## Mg$_4$BiAsN$_6$ (Cm, monoclinic)
GGA-PBEsol results
remark: doubtful
mean electronic relative permittivity: 6.106
long-wavelength refractive index (mean over directions): 2.471

## MgAs$_2$ (Pna2$_1$, orthorhombic)
r²SCAN results
mean electronic relative permittivity: 7.824
long-wavelength refractive index (mean over directions): 2.797

## ScCuSSe (P3m1, trigonal)
GGA-PBEsol results
remark: doubtful
mean electronic relative permittivity: 12.20
mean lattice thermal conductivity at 300 K: 2.856 W/(m K)
lattice thermal conductivity across the c axis at 300 K: 3.109 W/(m K)
lattice thermal conductivity along the c axis at 300 K: 2.350 W/(m K)
mean lattice thermal conductivity at 300 K with a single isotope of each element: 2.872 W/(m K)
long-wavelength refractive index (mean over directions): 3.493

## NaMgBN$_2$ (I$\bar{4}$m2, tetragonal)
LDA results
mean electronic relative permittivity: 3.080
long-wavelength refractive index (mean over directions): 1.755
birefringence (extraordinary less ordinary index): 0.232

## ordered RbCd$_{0.5}$Zn$_{0.5}$F$_3$ (Fm$\bar{3}$m, cubic)
GGA-PBEsol results
mean electronic relative permittivity: 2.536
long-wavelength refractive index (mean over directions): 1.592
birefringence (extraordinary less ordinary index): 0.000

## ordered Mg$_{0.75}$Zn$_{0.25}$S$_{0.25}$Te$_{0.75}$ (Pmm2, orthorhombic)
r²SCAN results
mean electronic relative permittivity: 5.336
long-wavelength refractive index (mean over directions): 2.310

## Sr$_4$OSe$_3$ (R$\bar{3}$m, rhombohedral)
r²SCAN results
remark: doubtful: differences from other cells or methods may come from unequal k-meshes, smearings or other settings
mean electronic relative permittivity: 4.605

## NaLuPo$_2$ (R$\bar{3}$m, rhombohedral)
GGA-PBEsol results
remark: doubtful
mean electronic relative permittivity: 9.513
long-wavelength refractive index (mean over directions): 3.084
birefringence (extraordinary less ordinary index): -0.568

## Rb3TeF (Pm-3m)
r²SCAN results
mean electronic relative permittivity: 3.420
long-wavelength refractive index (mean over directions): 1.849
birefringence (extraordinary less ordinary index): 0.000

## CsPbBiCl6 (P312)
PBEsol+D3(BJ) results
mean electronic relative permittivity: 3.058
long-wavelength refractive index (mean over directions): 1.749
birefringence (extraordinary less ordinary index): -0.187

## ordered Mg$_{0.8}$Zn$_{0.2}$S$_{0.4}$Se$_{0.2}$Te$_{0.4}$ (Cm, monoclinic)
GGA-PBEsol results
mean electronic relative permittivity: 5.503
long-wavelength refractive index (mean over directions): 2.346

## chalcopyrite CuGaTe$_2$
r²SCAN results
remark: doubtful
mean electronic relative permittivity: 11.70
long-wavelength refractive index (mean over directions): 3.420
observed: electronic permittivity 8 (chalcopyrite, from refractive index squared), refractive index 3.3 (chalcopyrite)

## AlAsO$_4$ (I4$_1$/amd, tetragonal)
r²SCAN results
mean electronic relative permittivity: 3.472
long-wavelength refractive index (mean over directions): 1.863
birefringence (extraordinary less ordinary index): 0.171
observed: AlAsO4 (trigonal, P3121): refractive index 1.596 (at 589.6 nm)

## double perovskite Ba$_2$ScTaO$_6$
r2SCAN+D3(BJ)-ATM results
mean electronic relative permittivity: 4.555
long-wavelength refractive index (mean over directions): 2.134
birefringence (extraordinary less ordinary index): 0.000

## KRbLi$_2$ZrTe$_4$ (P2, monoclinic)
GGA-PBEsol results
mean electronic relative permittivity: 5.195
long-wavelength refractive index (mean over directions): 2.279

## CsNO$_3$ (Pmmn, orthorhombic)
LDA results
mean electronic relative permittivity: 2.522
long-wavelength refractive index (mean over directions): 1.588
observed: CsNO3 (hexagonal, P31): refractive index 1.55